Relaxed structures from a DFT study of Be on B's site next to Mg on B's site in BN (F-43m)

They can include metastable forms and reference structures, such as a clean host or a free molecule. Learned potentials proposed many of the starting structures, and made any amorphous part.

A periodic cell (B126BeMgN128, net moment 2 μB), relaxed in r2SCAN:
256
Lattice="-7.2192 7.2192 7.2192 7.2192 -7.2192 7.2192 7.2192 7.2192 -7.2192" pbc="T T T"
N 6.323 8.112 -6.31
B 5.414 7.214 -5.41
N 4.51 4.518 -4.507
N 6.315 6.315 -4.512
N 4.513 8.113 -4.502
B 3.609 3.618 -3.602
B 5.413 5.416 -3.607
B 8.999 5.383 -3.643
B 3.608 7.216 -3.605
B 7.22 7.216 -3.609
B 5.414 9.018 -3.603
N 9.808 4.395 -2.844
N 4.511 2.711 -2.706
N 11.729 2.707 -2.705
N 2.706 4.516 -2.703
N 6.316 4.513 -2.709
N 4.511 6.317 -2.704
N 8.12 6.315 -2.705
N 2.706 8.122 -2.708
N 6.316 8.121 -2.704
N 4.511 9.925 -2.706
B 3.611 1.807 -1.805
B 10.83 1.806 -1.805
B 1.808 3.609 -1.801
B 5.415 3.613 -1.807
B 9.009 3.595 -1.838
B 3.608 5.417 -1.803
B 7.219 5.417 -1.805
B 5.412 7.22 -1.803
B 3.607 9.023 -1.805
B 1.807 10.832 -1.807
N 11.735 0.901 -0.9
N 2.711 2.706 -0.904
N 6.318 2.712 -0.907
N 9.935 2.71 -0.905
N 0.916 4.498 -0.896
N 4.512 4.516 -0.904
N 8.123 4.521 -0.905
N 2.706 6.315 -0.903
N 6.315 6.321 -0.9
N 4.51 8.121 -0.904
N 2.705 9.925 -0.906
B 10.832 0 -0.001
B 1.81 1.801 -0.003
B 5.417 1.813 -0.01
B 9.03 1.809 -0.006
B 12.643 1.79 0.01
B 0.02 3.598 0.014
B 3.611 3.615 -0.005
B 7.223 3.616 -0.006
B 10.852 3.582 0.031
B 1.808 5.411 0.005
B 5.413 5.419 -0.001
B 8.996 5.438 0.031
B 0 7.198 0.008
B 3.606 7.215 -0.003
B 7.203 7.229 0.01
B 1.798 9.016 -0.007
B 5.408 9.026 -0.003
B 3.606 10.826 -0.006
B 1.801 12.631 -0.006
N 11.731 -0.903 0.903
N 2.708 0.904 0.894
N 6.326 0.913 0.885
N 9.933 0.903 0.899
N 0.915 2.697 0.912
N 4.515 2.719 0.889
N 8.128 2.715 0.895
N 11.743 2.672 0.942
N 2.712 4.51 0.906
N 6.316 4.519 0.899
N 0.918 6.311 0.92
N 4.511 6.317 0.903
N 8.086 6.33 0.942
N 2.706 8.112 0.893
N 6.306 8.129 0.909
N 0.894 9.919 0.892
N 4.509 9.923 0.894
N 2.702 11.727 0.892
N 0.898 13.533 0.894
N -0.861 4.486 0.959
B 10.828 -1.802 1.808
B 1.8 -0.003 1.793
B 5.427 0.013 1.776
B 9.033 0.003 1.796
B 0.005 1.798 1.811
B 3.61 1.822 1.783
B 7.228 1.815 1.793
B 10.831 1.791 1.819
B -1.792 3.596 1.828
B 1.812 3.609 1.811
B 5.416 3.619 1.796
B 9.027 3.613 1.805
B 0.02 5.411 1.827
B 3.611 5.414 1.808
B 7.205 5.417 1.819
B -1.804 7.22 1.809
B 1.808 7.213 1.807
B 5.408 7.22 1.809
B -0.008 9.017 1.799
B 3.603 9.011 1.789
B 1.793 10.818 1.787
B -0.014 12.628 1.789
N 8.121 -2.702 2.707
N 2.698 -0.904 2.681
N 6.357 -0.889 2.656
N 9.926 -0.901 2.708
N 0.905 0.898 2.709
N 4.524 0.943 2.656
N 8.142 0.911 2.686
N -0.894 2.696 2.723
N 2.711 2.707 2.707
N 6.325 2.728 2.686
N 9.93 2.709 2.708
N -2.704 4.509 2.714
N 0.916 4.508 2.723
N 4.513 4.513 2.708
N 8.122 4.517 2.708
N -0.899 6.315 2.715
N 2.712 6.316 2.713
N 6.307 6.319 2.717
N -2.71 8.126 2.715
N 0.899 8.114 2.704
N 4.509 8.121 2.707
N -0.911 9.923 2.704
N 2.701 9.895 2.672
N 0.87 11.726 2.672
B 5.442 -1.798 3.544
B 3.616 0.028 3.544
B 7.217 -3.606 3.611
B 9.021 -1.8 3.613
B 7.236 0.019 3.591
B 1.808 1.803 3.611
B 5.433 1.822 3.591
B 9.029 1.81 3.607
B -3.608 3.61 3.611
B 0.006 3.608 3.617
B 3.614 3.607 3.613
B 7.223 3.615 3.607
B -1.803 5.415 3.612
B 1.813 5.414 3.617
B 5.41 5.413 3.615
B -3.61 7.222 3.612
B -0.001 7.217 3.61
B 3.61 7.219 3.612
B 7.212 7.22 3.617
B -1.807 9.024 3.61
B 1.797 9.013 3.6
B 5.41 9.025 3.61
B -0.011 10.822 3.6
B 3.577 10.805 3.576
N 4.665 -0.748 4.255
N 6.381 0.967 4.432
N 8.121 -4.51 4.516
N 6.315 -2.703 4.513
N 8.12 -0.899 4.511
N 2.711 0.901 4.513
N 0.903 2.707 4.516
N 4.515 2.707 4.511
N 8.133 2.719 4.507
N -4.51 4.515 4.512
N -0.901 4.512 4.514
N 2.711 4.511 4.516
N 6.316 4.512 4.512
N -2.708 6.317 4.513
N 0.905 6.317 4.514
N 4.511 6.317 4.515
N 8.12 6.317 4.513
N -4.513 8.124 4.514
N -0.908 8.117 4.512
N 2.707 8.122 4.51
N 6.315 8.122 4.515
N 0.877 9.902 4.505
B 5.441 -3.636 5.43
Mg 3.662 -1.751 5.424
B 7.22 -1.805 5.434
B 1.778 0.027 5.429
Be 5.447 0.033 5.448
B 9.018 -0.001 5.414
B -0.013 1.817 5.414
B 3.609 1.806 5.433
B 7.222 1.809 5.404
B -1.808 3.613 5.413
B 1.803 3.614 5.419
B 5.413 3.605 5.414
B -3.61 5.415 5.412
B 0.001 5.417 5.414
B 3.611 5.413 5.416
B 7.217 5.412 5.414
B -5.412 7.216 5.413
B -1.806 7.219 5.412
B 1.808 7.221 5.413
B 5.414 7.218 5.416
B -0.008 9.017 5.408
N 6.35 -4.544 6.33
N 0.87 0.936 6.33
N 8.117 0.897 6.313
N -0.91 2.714 6.317
N 2.692 2.721 6.323
N 6.311 2.704 6.313
N -2.709 4.513 6.314
N 0.9 4.516 6.316
N 4.509 4.512 6.316
N 8.119 4.51 6.313
N -4.512 6.316 6.314
N -0.901 6.319 6.313
N 2.711 6.318 6.315
N 6.315 6.316 6.315
N -6.31 8.115 6.317
N -2.706 8.124 6.313
N 0.906 8.124 6.312
N 6.365 -0.962 6.377
N 4.452 0.951 6.377
N 4.674 -2.86 6.487
N 2.552 -0.739 6.487
B 1.792 1.826 7.233
B 5.393 1.805 7.227
B -0.004 3.616 7.216
B 3.606 3.614 7.225
B 7.21 3.603 7.212
B -1.804 5.416 7.212
B 1.809 5.417 7.214
B 5.41 5.412 7.216
B -3.609 7.221 7.212
B 0.007 7.223 7.209
B 7.22 7.213 7.216
B 5.467 -1.831 7.264
B 3.584 0.053 7.264
N 2.711 -2.702 8.129
N 4.511 -0.903 8.138
N 6.311 0.898 8.125
N 0.892 2.72 8.131
N 4.506 2.723 8.139
N -0.902 4.514 8.113
N 2.705 4.517 8.125
N 6.306 4.511 8.112
N -2.705 6.32 8.111
N 0.913 6.32 8.108
N 2.68 0.945 8.178
B 3.612 -1.801 9.03
B 1.79 0.013 9.048
B -0.008 1.811 9.03
B 3.606 1.826 9.046
B -1.808 3.606 9.012
B 1.803 3.618 9.031
B 5.408 3.614 9.026
B -3.612 5.412 9.008
B 0.017 5.415 9.002
N 2.703 -0.898 9.933
N 0.89 0.911 9.942
N -0.908 2.711 9.928
N 2.702 2.722 9.942
N -2.71 4.504 9.901
B 1.804 -1.803 10.831
B 1.802 1.812 10.837
B 0.012 1.793 12.634

A periodic cell (B126BeMgN128, charge -1, net moment 1 μB), relaxed in r2SCAN:
256
Lattice="-7.2192 7.2192 7.2192 7.2192 -7.2192 7.2192 7.2192 7.2192 -7.2192" pbc="T T T"
N 8.13 6.305 -6.302
N 6.321 8.106 -6.301
B 7.218 5.409 -5.408
B 5.418 7.218 -5.412
N 4.513 4.514 -4.512
N 8.113 4.512 -4.509
N 6.315 6.315 -4.507
N 4.514 8.126 -4.512
B 7.213 3.611 -3.607
B 10.768 3.638 -3.605
B 5.412 5.416 -3.608
B 9.002 5.431 -3.607
B 3.615 7.227 -3.612
B 7.213 7.224 -3.607
N 4.511 2.706 -2.707
N 8.111 2.71 -2.703
N 2.712 4.515 -2.711
N 6.312 4.513 -2.705
N 9.874 4.553 -2.693
N 4.512 6.319 -2.708
N 8.107 6.328 -2.703
N 2.71 8.127 -2.708
N 2.716 11.721 -2.705
N 11.468 2.862 -2.552
B 3.608 1.803 -1.802
B 7.213 1.806 -1.803
B 10.768 1.809 -1.775
B 5.409 3.608 -1.806
B 8.996 3.623 -1.791
B 3.606 5.411 -1.81
B 7.207 5.423 -1.8
B 5.41 7.222 -1.803
B 3.61 9.024 -1.805
B 1.808 10.823 -1.802
N 0.957 0.879 -0.859
N 4.513 0.902 -0.9
N 8.113 0.905 -0.901
N 11.731 0.906 -0.901
N 2.712 2.703 -0.899
N 6.312 2.709 -0.9
N 9.874 2.721 -0.861
N 4.509 4.505 -0.909
N 8.103 4.523 -0.891
N 2.701 6.312 -0.912
N 6.31 6.32 -0.901
N 4.508 8.121 -0.904
N 2.705 9.923 -0.903
N 0.908 11.72 -0.894
B 0.015 -0.014 0.019
B 3.617 -0.005 0.008
B 7.218 0.006 -0.004
B 10.834 0.005 -0.004
B 1.824 1.793 0.019
B 5.412 1.806 0.002
B 9.002 1.807 0.017
B 0.003 3.583 -0.003
B 3.606 3.604 -0.003
B 7.207 3.614 0.009
B 1.795 5.404 -0.01
B 5.405 5.407 -0.007
B 9.009 5.427 0.013
B 3.597 7.21 -0.012
B 1.789 9.017 -0.014
B -0.002 10.823 0.003
B 3.613 10.823 0.004
N 4.515 -0.902 0.904
N 8.13 -0.888 0.892
N 11.735 -0.901 0.904
N 2.722 0.898 0.919
N 6.315 0.907 0.901
N 9.925 0.908 0.903
N 0.917 2.7 0.919
N 4.512 2.706 0.905
N 8.107 2.711 0.914
N 2.701 4.502 0.898
N 6.31 4.513 0.907
N 9.903 4.522 0.925
N 0.889 6.308 0.894
N 4.502 6.29 0.876
N 8.11 6.326 0.912
N 2.668 8.114 0.868
N 0.893 9.922 0.899
N 4.513 9.924 0.9
N -0.904 11.72 0.913
N 2.709 11.725 0.907
B 3.614 -1.809 1.811
B 7.234 -1.786 1.791
B 10.836 -1.797 1.801
B 1.811 -0.004 1.814
B 5.418 0.002 1.804
B 9.03 0.008 1.802
B 0.003 1.8 1.808
B 3.615 1.801 1.814
B 7.213 1.807 1.81
B 10.831 1.811 1.802
B 1.803 3.601 1.807
B 5.41 3.611 1.808
B 9.012 3.615 1.817
B -0.01 5.405 1.798
B 3.597 5.402 1.796
B 7.209 5.422 1.816
B -1.81 7.223 1.809
B 1.787 7.206 1.793
B 5.38 7.206 1.792
B -0.006 9.021 1.803
B 3.579 8.991 1.779
B -1.806 10.826 1.808
B 1.796 10.825 1.802
N 4.366 7.999 2.585
N 4.511 -2.706 2.712
N 8.176 -2.664 2.684
N 2.706 -0.903 2.713
N 6.321 -0.887 2.693
N 9.942 -0.887 2.703
N 0.904 0.9 2.713
N 4.514 0.902 2.713
N 8.123 0.908 2.705
N -0.905 2.705 2.708
N 2.71 2.705 2.713
N 6.313 2.708 2.711
N 9.924 2.709 2.709
N -2.71 4.513 2.709
N 0.891 4.501 2.706
N 4.508 4.51 2.707
N 8.115 4.512 2.716
N -0.907 6.315 2.706
N 2.668 6.282 2.7
N 6.31 6.318 2.716
N -2.709 8.125 2.711
N 0.892 8.117 2.703
N -0.906 9.924 2.71
N 2.681 9.924 2.698
B 7.259 -3.559 3.566
B 10.827 -3.608 3.608
B 5.433 -1.806 3.61
B 9.043 -1.786 3.599
B 3.611 -0.003 3.616
B 7.222 0.002 3.605
B -1.805 1.807 3.609
B 1.805 1.804 3.613
B 5.414 1.803 3.612
B 9.024 1.807 3.61
B -3.607 3.607 3.611
B -0.005 3.605 3.607
B 3.61 3.609 3.61
B 7.216 3.611 3.615
B -1.808 5.413 3.609
B 1.789 5.4 3.603
B 5.412 5.418 3.612
B -3.612 7.221 3.614
B -0.006 7.216 3.607
B 3.579 7.193 3.578
B -1.808 9.025 3.611
B 1.792 9.021 3.608
N 6.372 -2.658 4.452
N 4.508 -0.901 4.517
N 8.136 -0.887 4.505
N -0.907 0.906 4.513
N 2.705 0.904 4.515
N 6.314 0.902 4.51
N -2.706 2.707 4.512
N 0.901 2.708 4.512
N 4.514 2.707 4.512
N 8.12 2.706 4.513
N -0.905 4.511 4.511
N 2.705 4.511 4.509
N 6.317 4.51 4.517
N -2.707 6.316 4.513
N 0.893 6.313 4.509
N 4.513 6.314 4.51
N -4.507 8.118 4.517
N -0.906 8.123 4.51
N 2.681 8.112 4.51
Be 5.449 -3.58 5.444
B 9.02 -3.615 5.409
B 3.591 -1.787 5.436
B 7.223 -1.808 5.389
B 1.793 0.011 5.42
B 5.411 -0.005 5.415
B 9.022 0.002 5.406
B -0.003 1.809 5.416
B 3.612 1.806 5.412
B 7.214 1.802 5.411
B -1.804 3.609 5.415
B 1.808 3.612 5.409
B 5.415 3.61 5.415
B -3.604 5.407 5.418
B -0.002 5.417 5.409
B 3.613 5.418 5.409
B 7.229 5.401 5.427
B -5.395 7.204 5.431
B -1.806 7.222 5.412
B 1.796 7.215 5.411
B 5.452 7.192 5.443
B 7.259 -5.458 5.465
N 8.121 -2.714 6.311
N 2.683 -0.88 6.327
N 6.311 -0.905 6.312
N 0.896 0.91 6.318
N 4.509 0.903 6.318
N 8.11 0.901 6.306
N -0.902 2.712 6.315
N 2.716 2.709 6.307
N 6.314 2.706 6.317
N -2.704 4.511 6.316
N 0.908 4.52 6.306
N 4.515 4.511 6.316
N -4.497 6.304 6.327
N -0.904 6.327 6.307
N 2.709 6.321 6.312
N 6.372 -4.572 6.367
N 4.431 -2.642 6.382
N 6.324 6.279 6.357
B 5.433 -5.415 7.219
B 3.591 -3.589 7.237
B 5.401 -1.801 7.223
B -0.01 0.01 7.228
B 3.602 0.008 7.227
B 7.209 -0.008 7.21
B -1.807 1.807 7.223
B 1.815 1.815 7.209
B 5.411 1.804 7.219
B 0.01 3.622 7.207
B 3.616 3.613 7.213
B -5.407 5.406 7.227
B -1.799 5.427 7.207
B 1.812 5.422 7.211
B 5.42 5.402 7.232
N 4.508 -4.507 8.123
N 6.311 -2.713 8.119
N 4.504 -0.889 8.135
N -0.909 0.911 8.124
N 2.705 0.909 8.125
N 6.312 0.901 8.12
N 0.939 2.718 8.086
N 4.512 2.708 8.121
N 2.722 4.521 8.11
N -0.895 4.552 8.084
B 5.411 -3.61 9.02
B 3.602 -1.797 9.033
B 1.797 0.01 9.034
B 0.024 1.846 9.004
B 3.607 1.809 9.026
B -1.767 3.638 8.998
B 1.824 3.625 9.01
N -0.756 2.863 9.782
N 2.705 -0.9 9.933
N 0.904 0.91 9.934
N 2.712 2.712 9.924
B 1.815 -1.816 10.839
B 1.802 1.809 10.834
B 0.024 -0.02 10.871
Mg -1.803 1.854 10.878
N 0.939 -0.939 11.743
N 0.913 2.705 11.729
N -0.756 0.758 11.888

A periodic cell (B126BeMgN128, charge -2), relaxed in r2SCAN:
256
Lattice="-7.2192 7.2192 7.2192 7.2192 -7.2192 7.2192 7.2192 7.2192 -7.2192" pbc="T T T"
N 6.326 8.08 -6.276
B 7.221 5.404 -5.406
B 5.422 7.206 -5.403
N 4.513 4.512 -4.513
N 6.316 6.305 -4.499
N 4.515 8.123 -4.51
B 5.414 5.41 -3.605
B 9.02 5.411 -3.598
B 3.616 7.226 -3.614
B 7.218 7.215 -3.601
N 4.51 2.708 -2.706
N 6.312 4.51 -2.704
N 9.897 4.525 -2.699
N 4.511 6.317 -2.708
N 8.111 6.322 -2.701
N 2.717 8.133 -2.71
N 6.313 8.123 -2.705
N 2.71 11.726 -2.704
B 3.607 1.802 -1.802
B 5.411 3.608 -1.805
B 9.018 3.614 -1.8
B 3.605 5.412 -1.81
B 7.213 5.418 -1.799
B 1.814 7.23 -1.816
B 5.41 7.22 -1.802
B 3.612 9.026 -1.805
B 1.806 10.825 -1.802
N 4.513 0.901 -0.902
N 2.711 2.701 -0.899
N 6.312 2.71 -0.904
N 9.897 2.714 -0.889
N 4.509 4.506 -0.908
N 8.107 4.52 -0.894
N 2.704 6.313 -0.911
N 6.309 6.319 -0.901
N 4.508 8.12 -0.904
N 2.705 9.923 -0.903
N 0.905 11.724 -0.898
B 7.221 0.008 -0.009
B 1.822 1.786 0.015
B 5.414 1.808 -0.003
B 9.02 1.816 -0.003
B 0.023 3.563 0.022
B 3.605 3.604 -0.002
B 7.213 3.615 0.004
B 1.794 5.403 -0.011
B 5.404 5.409 -0.004
B 9.003 5.429 0.016
B 3.6 7.21 -0.007
B 7.205 7.231 0.011
B 1.794 9.015 -0.008
B 5.409 9.025 0.009
B 3.613 10.82 0.008
B 1.813 12.621 0.008
B 0.015 14.418 0.016
N 2.723 0.891 0.916
N 6.316 0.914 0.891
N 9.929 0.91 0.897
N 0.941 2.695 0.943
N 4.511 2.706 0.904
N 8.111 2.713 0.908
N 2.704 4.502 0.899
N 6.309 4.513 0.905
N 9.884 4.523 0.942
N 0.889 6.306 0.892
N 4.503 6.294 0.88
N 8.105 6.328 0.915
N 2.682 8.109 0.878
N 6.308 8.126 0.903
N 0.885 9.921 0.889
N 4.509 9.921 0.901
N -0.904 11.725 0.906
N 2.708 11.723 0.904
N 0.913 13.519 0.917
B 1.814 -0.012 1.817
B 5.422 0.011 1.792
B 9.033 0.011 1.794
B 0.01 1.79 1.818
B 3.616 1.8 1.813
B 7.218 1.813 1.801
B 10.833 1.812 1.797
B 1.814 3.598 1.817
B 5.41 3.612 1.807
B 9.006 3.62 1.819
B -0.012 5.403 1.796
B 3.6 5.406 1.796
B 7.205 5.425 1.817
B -1.817 7.229 1.816
B 1.791 7.206 1.792
B 5.383 7.213 1.8
B -0.009 9.018 1.798
B 3.595 8.995 1.797
B -1.806 10.827 1.805
B 1.79 10.814 1.794
N 4.446 8.044 2.63
N 2.71 -0.908 2.715
N 6.326 -0.863 2.666
N 9.942 -0.889 2.697
N 0.909 0.893 2.72
N 4.515 0.903 2.709
N 8.128 0.915 2.699
N -0.902 2.702 2.711
N 2.717 2.704 2.719
N 6.313 2.709 2.709
N 9.924 2.711 2.709
N 0.895 4.502 2.707
N 4.508 4.51 2.707
N 8.108 4.514 2.721
N -0.911 6.313 2.707
N 2.682 6.291 2.695
N 6.308 6.317 2.713
N -2.711 8.131 2.717
N 0.883 8.109 2.696
N -0.907 9.924 2.707
N 2.655 9.915 2.665
N 0.895 11.726 2.709
B 10.826 -3.608 3.608
B 5.45 -1.786 3.582
B 9.041 -1.79 3.592
B 3.614 -0.008 3.618
B 7.229 0.012 3.596
B -1.805 1.805 3.609
B 1.809 1.801 3.617
B 5.415 1.804 3.61
B 9.028 1.811 3.607
B -3.61 3.61 3.61
B -0.004 3.605 3.607
B 3.612 3.609 3.613
B 7.213 3.613 3.616
B -1.81 5.412 3.608
B 1.794 5.405 3.602
B 5.409 5.423 3.611
B 9.019 5.414 3.621
B -3.615 7.223 3.617
B -0.009 7.211 3.604
B 3.595 7.211 3.581
B -1.809 9.026 3.613
B 1.789 9.01 3.596
Be 5.386 9 3.586
B -0.002 10.825 3.611
B 3.567 10.785 3.604
N 6.469 -2.556 4.357
N 4.286 9.819 4.405
N 8.13 -4.51 4.515
N 9.93 -2.704 4.506
N 4.512 -0.899 4.516
N 8.16 -0.863 4.5
N 2.705 0.904 4.517
N 6.317 0.905 4.507
N -2.706 2.708 4.512
N 0.901 2.707 4.513
N 4.513 2.707 4.514
N 8.12 2.707 4.512
N -0.907 4.508 4.511
N 2.705 4.51 4.509
N 6.314 4.511 4.516
N -2.708 6.315 4.514
N 0.885 6.303 4.508
N 4.509 6.314 4.507
N 8.135 6.301 4.521
N -4.509 8.119 4.518
N -0.907 8.121 4.51
N 2.655 8.078 4.501
N 0.892 9.924 4.51
Mg 5.423 -3.631 5.394
B 9.017 -3.616 5.409
B 7.242 -1.784 5.369
B 1.787 0.014 5.425
B 5.41 -0.006 5.413
B -0.007 1.81 5.419
B 3.609 1.805 5.415
B 7.215 1.802 5.41
B -1.805 3.608 5.417
B 1.806 3.612 5.412
B 5.414 3.611 5.414
B -3.604 5.406 5.42
B -0.005 5.411 5.409
B 3.613 5.422 5.406
B 7.222 5.412 5.422
B -5.398 7.2 5.428
B -1.806 7.219 5.413
B 1.79 7.208 5.401
B 5.432 7.227 5.415
B -0.002 9.025 5.412
B 3.567 9.017 5.372
B 3.578 -1.784 5.451
N 8.123 -2.715 6.31
N 2.665 -0.864 6.328
N 6.309 -0.901 6.309
N 0.889 0.915 6.319
N 4.506 0.905 6.319
N 8.115 0.902 6.308
N -0.905 2.711 6.316
N 2.71 2.71 6.312
N 6.312 2.706 6.313
N -2.704 4.507 6.317
N 0.905 4.515 6.31
N 4.515 4.512 6.313
N -4.496 6.3 6.323
N -0.904 6.32 6.311
N 2.708 6.317 6.309
N 6.323 6.299 6.335
N -6.263 8.077 6.342
N 0.895 8.123 6.313
N 4.515 8.119 6.315
N 6.469 -4.668 6.468
N 4.365 -2.567 6.458
B 5.45 -5.443 7.239
B 3.578 -3.574 7.24
B 5.37 -1.786 7.239
B 3.594 0.013 7.231
B 7.207 -0.01 7.209
B 1.8 1.815 7.22
B 5.409 1.803 7.218
B 0.003 3.616 7.218
B 3.615 3.614 7.211
B 7.214 3.604 7.217
B -1.799 5.415 7.218
B 1.813 5.421 7.208
B 5.42 5.412 7.221
B -3.602 7.209 7.226
B 3.619 7.229 7.206
N 4.512 -4.509 8.126
N 6.309 -2.715 8.123
N 2.698 0.915 8.129
N 6.308 0.901 8.119
N 0.916 2.716 8.106
N 4.511 2.708 8.12
N -0.896 4.529 8.104
N 2.723 4.517 8.105
N -2.703 6.316 8.121
N 0.913 6.33 8.105
N 4.517 6.315 8.121
N 4.5 -0.867 8.158
B 5.41 -3.612 9.018
B 3.594 -1.793 9.038
B 1.79 0.013 9.038
B -0.008 1.833 9.033
B 3.604 1.811 9.029
B -1.787 3.609 9.033
B 1.821 3.622 9.005
B -3.6 5.401 9.035
B 0.015 5.429 9.004
B 3.618 5.42 9.015
N 4.506 -2.706 9.93
N 2.698 -0.895 9.939
N 0.898 0.91 9.935
N 2.71 2.712 9.924
N -0.851 2.767 9.879
N -2.704 4.509 9.925
N 0.957 4.536 9.882
B 1.795 1.811 10.836
B 0.029 3.65 10.78
B -0.008 0.009 10.858
N -0.851 0.854 11.792
B 0.029 1.755 12.675
